According to GGA-PBE, NiAs-type PtBi [P63/mmc] (remark: without LO-TO splitting) has an ω_max(Γ) of 160 1/cm. According to r2SCAN+D3(BJ), Bi₂CaBaSb₂ [Cm] (remark: doubtful: it includes the strain energy of another functional's geometry) has an enthalpy of formation of -0.6 eV/atom. According to HSE03, Th2PO2I [P4mm] has a calculated smallest valence-to-conduction band gap at the same k-point of 0.832 eV. According to r²SCAN, Cd₂Hg₂S₃Se [P3m1] (-1.5% biaxial strain in the (11-20) plane) has a lattice parameter a of 4.197 Å, a c-axis lattice parameter of 13.59 Å, a crystal density of 6.317 g/cm3, an average nearest-neighbor distance of 2.563 Å, a minimum first-shell distance around S of 2.547 Å and a maximum first-shell bond length around sulfur of 2.574 Å. At the GGA-PBE level, Ba4PbSn5O15 [P4/mmm] shows an average volume per atom of 14 Å³ per atom. At the BLYP level, K2Na2OI2 [I4/mmm] (remark: doubtful: it includes the strain energy of another functional's geometry) shows an enthalpy of formation of -1.4 eV/atom. At the LDA level, CsCeO2 [P4/mmm] shows an average vF of 1.116 10⁵ m/s and a maximum site-projected spin moment of 0.210 μ_B. According to WC, SnGe₆Si [R3m] (-1% biaxial strain in the (11-20) plane) has an average volume per atom of 24 Å³ per atom. At the PET-OMAD-S (machine-learned potential) level, GeSiO₄ [P2₁/c] (+1.5% uniaxial strain along [001], other dimensions held) shows an E_strained − E_unstrained of 2.562 meV/atom and a uniaxial stress (+ tensile, − compressive) of 6.306 GPa. At the r²SCAN level, Zr₂HfN₃ [P-3m1] shows a DOS near EF (about ±0.4 eV) of 0.314 states/eV per atom. According to GGA-PBEsol, In3N2As [Imm2] (+2% biaxial strain in the (001) plane) has an average volume per atom of 19 Å³ per atom. At the GGA-PBE level, PtIrMn₆N₂ [P4/mmm] (remark: doubtful) shows a crystal density of 10.43 g/cm3, an average nearest-neighbor distance of 2.102 Å, a lattice parameter a of 3.907 Å, a c-axis lattice parameter of 7.770 Å and a ⟨d⟩ from the Ir site to its 12 NNs of 2.699 Å. According to PET-OMat-S (machine-learned potential), SnNi₂Co₂Si₇ [Fmm2] has a shear modulus (VRH average) of 48.91 GPa and an isotropic Young's modulus in the Voigt–Reuss–Hill (VRH) scheme of 132.2 GPa. At the LDA level, In2Al2PAs3 [R3m] shows a calculated smallest valence-to-conduction band gap at the same k-point of 0.680 eV. At the GGA-PBEsol level, Mg4ZnO5 [R-3m] shows an average volume per atom of 9 Å³ per atom. According to GGA-PBE, nickel ditelluride [P6₃/mmc] (remark: doubtful: it includes the strain energy of another functional's geometry) has an enthalpy of formation of -0.1 eV/atom. Experimentally, NiTe2 (P-3m1) has a formation enthalpy of -21 kcal/mol (298 K). At the PET-OMAD-S (machine-learned potential) level, BiInPd₂ [Pmn2₁] shows a lowest q = 0 optical phonon frequency ν_opt (minus sign if imaginary) of 61.79 1/cm. According to GGA-PBEsol, tantalum pentoxide [Cmmm] (+1% biaxial strain in the (100) plane) has a lattice parameter a of 3.819 Å, a cell parameter along the b axis of 13.15 Å, a c-axis lattice parameter of 3.905 Å, a crystal density of 7.486 g/cm3, an average nearest-neighbor distance of 1.943 Å and a minimum first-shell distance around Ta of 1.910 Å. Measurements on unstrained Ta2O5 (phase not stated) find a density of 8.2 g/cm³ (printed as specific gravity). According to GGA-PBE, AuIn2 [Fm-3m] has a DOS near EF (about ±0.2 eV) of 0.347 states/eV per atom, an average vF of 11.72 10⁵ m/s, a shear modulus (VRH average) of 16.75 GPa, an isotropic Young's modulus in the Voigt–Reuss–Hill (VRH) scheme of 45.72 GPa, a stiffness matrix element C11 of 77.12 GPa and a stiffness matrix element C12 of 45.91 GPa. At the CHGNet 0.3.0 (machine-learned potential) level, carbon [Fd-3m] (-1% biaxial strain in the (001) plane) (remark: without LO-TO splitting) shows an ω_max(Γ) of 1034 1/cm. When unstrained C (diamond, Fd-3m) is measured, the highest zone-centre phonon is 1332 cm⁻¹ (single crystal, T2g, Raman). According to PET-OMat-S (machine-learned potential), VNb₄C₂N₃ [Cm] (-3% biaxial strain in the (001) plane) has an average volume per atom of 10 Å³ per atom. According to PBE+U, Sn₃TiO₈ [Immm] (-4.5% uniaxial strain along [100]) has a calculated VBM–CBM gap of 2.0 eV. At the vdW-DF-cx level, Re2FeCu [Pmm2] (-2.4% uniaxial strain along [001]) shows a DOS near EF (about ±0.2 eV) of 0.794 states/eV per atom, an average vF of 3.636 10⁵ m/s, a spin polarisation near the Fermi level of -6.52 % and a maximum site-projected spin moment of 1.563 μ_B. According to GGA-PBEsol, WZr₄C₅ [R-3m] (+3% uniaxial strain along [0001], other dimensions held) has an average nearest-neighbor distance of 2.303 Å, a minimum first-shell distance around W of 2.232 Å and a maximum first-shell bond length around tungsten of 2.232 Å. According to r²SCAN, ZnSnO2 [Imma] (at 6 GPa) has a lattice parameter a of 5.367 Å, a cell parameter along the b axis of 5.482 Å, a c-axis lattice parameter of 8.036 Å, a crystal density of 6.071 g/cm3, an average nearest-neighbor distance of 2.041 Å and a minimum first-shell distance around Sn of 2.179 Å. According to GGA-PBE, Hg₃SSeTe [P3m1] (remark: doubtful: the k-mesh, or the interpolation on it, may be too coarse) has a polycrystalline transverse sound velocity of 1.237 km/s and a ΘD (elastic) of 131.6 K. At the Tersoff (force field) level, CSi₂ [P-3m1] (-0.75% uniaxial strain along [11-20]) shows an E_strained − E_unstrained of 0.677 meV/atom and a uniaxial stress (+ tensile, − compressive) of -2.242 GPa. According to LDA, a sheet of Pt₂SeTe has a lowest q = 0 optical phonon frequency ν_opt (minus sign if imaginary) of 101.2 1/cm. According to r²SCAN, HgMg₅S₆ [P3m1] has an effective mass of electrons of 0.30 m₀. At the GGA-PBE level, InGaP2 [P-4m2] (on the lattice of InGaAs2) (remark: doubtful) shows a stiffness matrix element C44 of 37.75 GPa, a Poisson's ratio (Hill) of 0.115, an isotropic aggregate VP of 4.388 km/s, a polycrystalline transverse sound velocity of 2.894 km/s and a ΘD (elastic) of 315.8 K. According to MACE-MPA-0 (machine-learned potential), MnCoSb4 [P2/m] has a B0 of 57 GPa. At the r²SCAN level, NiCoRu₂Si₈ [R-3m] (remark: doubtful: it includes the strain energy of another functional's geometry) shows an enthalpy of formation of -0.3 eV/atom.